Calculated properties

Ir(Me-amd)(CO)2 adsorbed on Ir(111) precovered with 15.5 Zn per nm², 1.61 nm² cell, Me-amd: N,N'-dimethylacetamidinate / rev-vdW-DF2 / minimum adsorbate–surface Ir–Zn distance 2.64 Å / minimum adsorbate–surface N–Zn distance 2.23 Å / longest iridium-nitrogen bond length in the adsorbate 2.19 Å / longest carbon-nitrogen bond length in the adsorbate 1.47 Å / d(C–C) in the adsorbate 1.49 Å / longest iridium-carbon bond length in the adsorbate 1.89 Å